Mo(111) with adsorbed CH3Cl / optB88-vdW//rev-vdW-DF2 (remark: the same calculation in rev-vdW-DF2 missed its lab check on binding energies) / harmonic free energy of adsorption at 10 Pa (200 °C) 0.41 eV / harmonic free energy of adsorption at 10 Pa (300 °C) 0.62 eV / harmonic free energy of adsorption at 10 Pa (400 °C) 0.82 eV
Ru(0001) with adsorbed AlCl / optB88-vdW//rev-vdW-DF2 (remark: the same calculation in rev-vdW-DF2 missed its lab check on binding energies) / harmonic free energy of adsorption at 10 Pa (200 °C) -1.84 eV / harmonic free energy of adsorption at 10 Pa (300 °C) -1.61 eV / harmonic free energy of adsorption at 10 Pa (400 °C) -1.39 eV